Pb3In3Cu4Ti6 (No. 38) by GGA-PBEsol (remark: doubtful: the cell and its end members may not have kept one structure) -> energy of mixing from Ti3Cu2In3 and Ti3Cu2Pb3 in the P-62m structure -7.852 meV/atom
Ti6Cu4InPb5 (Amm2) by HSE (remark: doubtful: the cell and its end members may not have kept one structure) -> energy of mixing from Ti3Cu2In3 and Ti3Cu2Pb3 in the P-62m structure 8.383 meV/atom
PbIn5Cu4Ti6 (No. 38) by r²SCAN+rVV10 (remark: doubtful: the cell and its end members may not have kept one structure) -> energy of mixing from Ti3Cu2In3 and Ti3Cu2Pb3 in the P-62m structure -6.418 meV/atom